DFT results

NaCa6Ni3O12 (C2) by r2SCAN+U → average volume per atom 11 Å³/atom
ordered BeTe<sub>0.75</sub>Se<sub>0.25</sub> (P-4m2) by DFT-r2SCAN → average volume per atom 21 Å³/atom
calcium lanthanum zirconium selenide (CaLa<sub>2</sub>ZrSe<sub>6</sub>) (P2<sub>1</sub>/c) by DFT-r2SCAN → average volume per atom 27 Å³/atom
Fe<sub>4</sub>W<sub>4</sub>Si<sub>3</sub>As (P-43m) by DFT-r2SCAN → average volume per atom 14 Å³/atom